DFT results

Compound; Case; Functional; Remark; Monolayer thickness (top atom of the uncoated surface to top atom of the molecules, excluding H) [Å]
clean monoclinic WO3(001); ordered monolayer of the carboxylic acid C7H5F9O2 (R-COOH → RCOO* + H*, R = 1H,1H,2H,2H-perfluorohexyl, H* on a surface anion), 1.84 molecules/nm², 1 per cell; rev-vdW-DF2; "this kind of calculation missed its lab check; protons moved, so the layer isn't quite the equation's product"; 5.1